Calculated properties

| compound | space group | functional | remark | m_e* [m_e] |
|---|---|---|---|---|
| Ta-Pt-Al-In compound Ta4Pt4AlIn3 | No. 215 | PBEsol | - | 0.21 |
| Pb4SnS3Se2 | Cm | vdW-DF-cx | doubtful | 0.24 |